First-principles data

We ran GGA-PBE on hafnium titanate (space group C2/m, #12) (under uniaxial strain of +1.5% in the [010] direction) and found that its hole effective mass (harmonic mean over directions) is 1.924 m0, its energy relative to the unstrained structure is 2.046 meV per atom and its longitudinal stress in uniaxial tension (+) or compression (−) is 3.405 GPa.
When Ni2CdO4 (space group Fd-3m, #227) (moments aligned ferromagnetically) is calculated with WC, the net spin moment is 0.3 μB per atom.
When yttrium niobate (space group P2_1, #4) is calculated with r²SCAN (remark: doubtful: it includes the strain energy of another functional's geometry), the heat of formation is -3.3 eV atom⁻¹.
We ran DFT-LDA on a sheet of HfSSe (+1.6% uniaxial strain along a shortest lattice vector) and found that its energy relative to the unstrained structure is 1.903 meV per atom and its uniaxial stress (tension positive) is 1.200 N/m.